Simulation summary

Within r2SCAN+U, MgMn3Ni2O8 (Imm2) is found to have a mass per unit volume of 4.94 g/cm^3.

HfPd2Se6Ta (C2/m) was studied in r2SCAN+rVV10, where its mass per unit volume equals 7.54 g/cm^3, its formation energy with respect to competing phases equals 63 meV per atom, its cohesive energy per atom equals 4.88 eV per atom and its density of states at the Fermi level equals 0.13 per eV per atom.